First-principles data

formula; space group; method; result
Fe2NiGa; I4/mmm; r2SCAN; "mean Bader basin volume (Fe) 11.4 Å³; mean Bader basin volume (Ni) 12.3 Å³; mean Bader basin volume (Ga) 12.5 Å³"
Cr2Ni3Pt3; Pmmm; r2SCAN; "log moment slope with log volume 1.57; hydrostatic bulk modulus 204 GPa"